DFT results

At the r²SCAN level, CaGa₂ [P6₃/mmc] shows an elastic constant (C11) of 128 GPa, an elastic constant (C12) of 35.7 GPa, an elastic constant (C13) of 29.0 GPa, an elastic constant (C33) of 74.1 GPa and an elastic constant (C44) of 62.8 GPa.